DFT results

We ran HSE06 hybrid DFT on a sheet of GeSb2Se4 (remark: doubtful) and found that its CBM depth below vacuum is 5.50 eV. We ran PBE+D4 on Ba6PNBi2 (space group P-3m1) (superlattice, 1/1 stacking) and found that its m_e* is 0.20 m_0. We ran r²SCAN+rVV10 on LaYNi2C4 (space group Pmm2) (2 + 2 superlattice) and found that its average volume per atom is 12.9 A^3/atom. We ran r²SCAN+rVV10 on a 2D form of MoSTe (bilayer, parallel stacking, Te over Mo) (remark: doubtful) and found that its WF is 6.02 eV. We ran DFT (PBEsol) on Pb2Sn2TeSSe2 (space group P4/mmm) (superlattice, 2/2 stacking) and found that its formation energy from the elements is -0.43 eV atom⁻¹. When TiNbCu2Al4 (space group P-4m2) is calculated with PET-OMAD-S (machine-learned potential), the stiffness matrix element C44 is 52.06 GPa and the max. Γ phonon freq. (computed cell) is 367.2 cm^-1. When LaBiTe2F2 (space group P3m1) (2 + 2 superlattice) is calculated with WC (remark: doubtful: it includes the strain energy of another functional's geometry), the formation energy from the elements is -1.77 eV atom⁻¹. We ran vdW-DF-C09 on NaLiNb2O6 (space group R3) (superlattice, 2/2 stacking) and found that its average volume per atom is 11.4 A^3/atom. We ran SCAN on K2SeBr6 (space group Fm-3m) and found that its calculated bandgap is 1.87 eV. We ran DFT-LDA on a 2D form of InSbSe2Te and found that its calculated minimum direct band gap is 1.084 eV. We ran PET-OMat-S (machine-learned potential) on AlW2 (space group Fmmm) and found that its average volume per atom is 15.8 A^3/atom. When NbMoSe2S2 (space group P3m1) (superlattice, 2/2 stacking) is calculated with r2SCAN meta-GGA, the calculated bandgap is 0.00 eV.